Simulation summary

r2SCAN shifted to the HSE06 gap gives BaSrDyNbO6 (P-1) a long-wavelength refractive index of 2.04, an optical dielectric constant of 4.15, a n(589 nm) of 2.08, a static electronic birefringence of 0.016, an optical birefringence at 589 nm of 0.017 and an Abbe value of 31.
r2SCAN+rVV10 shifted to the HSE06 gap gives C6H8CdN10S2 (P21/c) a long-wavelength refractive index of 1.81, an optical dielectric constant of 3.28, a n(589 nm) of 1.85, a static electronic birefringence of 0.345, an optical birefringence at 589 nm of 0.378 and an Abbe value of 30.
r2SCAN shifted to the HSE06 gap gives NaTlCaO3 (P21/m) a long-wavelength refractive index of 2.07, an optical dielectric constant of 4.27, a n(589 nm) of 2.18, a static electronic birefringence of 0.080, an optical birefringence at 589 nm of 0.092 and an E_onset (direct absorption, α = 1/μm) of 2.69 eV.
r2SCAN+U+rVV10 shifted to the HSE06 gap predicts that titanium(III) oxybromide (TiOBr) (Pmmn) has a long-wavelength refractive index of 2.05, an optical dielectric constant of 4.19, a n(589 nm) of 2.12, a static electronic birefringence of 0.047, an optical birefringence at 589 nm of 0.044 and an E_onset (direct absorption, α = 1/μm) of 2.99 eV.
r2SCAN+rVV10 shifted to the HSE06 gap gives BaCaMgTe3 (Cmcm) a long-wavelength refractive index of 2.44, an optical dielectric constant of 5.97, a n(589 nm) of 2.63, a static electronic birefringence of 0.008, an optical birefringence at 589 nm of 0.018 and an E_onset (direct absorption, α = 1/μm) of 2.88 eV.
r2SCAN shifted to the HSE06 gap gives Rb2Mg3NpF12 (R-3m) a long-wavelength refractive index of 1.45, an optical dielectric constant of 2.11, a n(589 nm) of 1.46, a static electronic birefringence of 0.019, an optical birefringence at 589 nm of 0.020 and an Abbe value of 83.
r2SCAN+U shifted to the HSE06 gap predicts that CoSi(BO3)2 (R-3) has a long-wavelength refractive index of 1.78, an optical dielectric constant of 3.16, a n(589 nm) of 1.79, a static electronic birefringence of 0.067, an optical birefringence at 589 nm of 0.069 and an Abbe value of 70.
r2SCAN+rVV10 shifted to the HSE06 gap gives LaVSe4 (P-1) a long-wavelength refractive index of 2.77, an optical dielectric constant of 7.66, a n(589 nm) of 3.46, a static electronic birefringence of 0.224, an optical birefringence at 589 nm of 0.660 and an E_onset (direct absorption, α = 1/μm) of 2.04 eV.